Computed values

DFT-LDA gives TaNb3Ru2 (Amm2) a mixing energy relative to Ta2Ru and Nb2Ru in the I4/mmm structure of -0.980 meV/atom.